DFT results

Calculations on Na2CoTe2 in Ibam with r2SCAN+rVV10 yield an E_form of -0.66 eV per atom.
Calculations on cubic In2SiCl6 in Fm-3m, #225 with r2SCAN+rVV10 yield a magnetization M of 0.00 μB per atom.
With PBE, we obtain for AgBaTeF in P4/nmm a calculated band-gap energy of 1.52 eV.
With HSE06, we obtain for tetragonal cesium tetrafluoroaluminate (CsAlF4) in I41/amd, #141 a magnetization M of 0.00 μB per atom.